According to r2SCAN+U+rVV10, ordered TiI0.5Br1.5 (Pmn21) has a m_h* (∥ b) of 6.8 m0 and a m_h* along a of 9.3 m0.
At the r2SCAN+rVV10 level, C15H18N4O3 (P21) shows a m_h* (∥ b) of 6.1 m0, an effective mass of holes at an angle of 3° to [101] of 9.6 m0 and an effective mass of holes at an angle of 14° to [10−1] of 25 m0.
At the DFT (r2SCAN) level, TaZr2TlO8 (Cmmm) shows a m_h* (∥ b) of 1.9 m0, a m_h* along a of 2.2 m0 and a hole eff. mass (c direction) of 2.8 m0.
At the r2SCAN+rVV10 level, Cs5InP4Se12 (P42/m) shows a basal-plane hole effective mass of 6.6 m0 and a hole eff. mass (c direction) of 0.71 m0.
According to r2SCAN+rVV10, Ba5Cd2As4O2 (C2/m) has a m_h* (∥ b) of 0.21 m0, a hole effective mass at 18° from the normal to the bc plane of 0.98 m0 and an effective mass of holes at 18° to the c-axis of 1.9 m0.
According to DFT (r2SCAN), ordered CaHf0.5Ti0.5N2 (P2/m) has a hole mass 5° off the a-axis of 0.33 m0, a m_h* (∥ b) of 0.40 m0 and a valence-band hole effective mass at an angle of 5° to the reciprocal axis c* of 0.93 m0.
According to DFT (r2SCAN), CaLaAl3O7 (Cmm2) has a m_h* (∥ b) of 2.9 m0, a hole eff. mass (c direction) of 3.2 m0 and a m_h* along a of 19 m0.
According to r2SCAN+U+rVV10, CrSrCs2I6 (C2/m) has a hole mass 2° off the a-axis of 1.9 m0, a m_h* (∥ b) of 8.1 m0 and a valence-band hole effective mass at an angle of 2° to the reciprocal axis c* of 9.0 m0.
According to r2SCAN+rVV10, NbSrK5P4 (Cc) has an effective mass of holes at 12° to the c-axis of 7.2 m0, a m_h* (∥ b) of 9.5 m0 and a hole effective mass at 12° from the normal to the bc plane of 11 m0.
According to r2SCAN+rVV10, C30H18N6O4S12 (P-1) has an effective mass of holes at an angle of 16° to [110] of 3.2 m0, an effective mass of holes at an angle of 19° to [1−10] of 12 m0 and a valence-band hole effective mass at an angle of 16° to the reciprocal axis c* of 20 m0.
At the DFT (r2SCAN) level, In4YNaS8 (R3m) shows a basal-plane hole effective mass of 2.0 m0 and a hole eff. mass (c direction) of 5.0 m0.
At the r2SCAN+rVV10 level, SbF3 (Imm2) shows a hole eff. mass (c direction) of 3.1 m0, a m_h* along a of 3.7 m0 and a m_h* (∥ b) of 4.8 m0.
According to r2SCAN+rVV10, YBaBr5 (C2/c) has a hole mass 18° off the a-axis of 1.8 m0, a m_h* (∥ b) of 9.4 m0 and a valence-band hole effective mass at an angle of 18° to the reciprocal axis c* of 9.6 m0.
According to r2SCAN+rVV10, In2Ba3Te6 (C2/c) has an effective mass of holes at 21° to the c-axis of 0.81 m0, a m_h* (∥ b) of 1.5 m0 and a hole effective mass at 21° from the normal to the bc plane of 1.9 m0.
At the r2SCAN+U level, CoK2P4O12 (Cc) shows an effective mass of holes at 2° to the c-axis of 8.1 m0, a m_h* (∥ b) of 34 m0 and a hole effective mass at 2° from the normal to the bc plane of 46 m0.
According to r2SCAN+rVV10, Rb3Bi3NpS8 (R-3m) has a basal-plane hole effective mass of 1.2 m0 and a hole eff. mass (c direction) of 7.9 m0.
At the r2SCAN+rVV10 level, MgCs2Te2 (Ibam) shows a hole eff. mass (c direction) of 1.1 m0, a m_h* (∥ b) of 1.3 m0 and a m_h* along a of 2.9 m0.
According to r2SCAN+U, CrMnCoO4 (P4122) has a basal-plane hole effective mass of 9.5 m0 and a hole eff. mass (c direction) of 3.1 m0.
At the r2SCAN+U level, spinel magnesium manganite (I41/amd) shows a basal-plane hole effective mass of 4.5 m0 and a hole eff. mass (c direction) of 1.3 m0.
According to DFT (r2SCAN), Nb2Si2O8(SO4) (Cc) has a hole eff. mass (c direction) of 2.0 m0 and a m_h* (∥ b) of 5.2 m0.
According to DFT (r2SCAN), TaScSr2S6 (P21/c) has an effective mass of holes at 13° to the c-axis of 0.56 m0, a hole effective mass at 13° from the normal to the bc plane of 0.72 m0 and a m_h* (∥ b) of 0.80 m0.
At the r2SCAN+rVV10 level, Ca2TeI2 (P-3m1) shows a basal-plane hole effective mass of 0.72 m0 and a hole eff. mass (c direction) of 12 m0.
At the DFT (r2SCAN) level, WHf2CaO8 (Cmmm) shows a m_h* along a of 2.1 m0, a m_h* (∥ b) of 2.9 m0 and a hole eff. mass (c direction) of 3.1 m0.
At the DFT (r2SCAN) level, calcium silicon nitride (I-42d) shows a basal-plane hole effective mass of 1.2 m0 and a hole eff. mass (c direction) of 5.9 m0.